Crystal  Functional  Remark  Dissociation energy (T = 0 K) [eV]
gas-phase dissociation Ga(NEtMe)3⁻ → Ga(NEtMe)2⁻ + NEtMe  ωB97M-V//ωB97X-D3(BJ)  not checked against measurements  1.53